DFT results

## Pt2Si3 [P63/mmc, hexagonal], (0001) face, film thickness 6.0 Å
PBEsol results
specific surface energy: 1.38 J m-2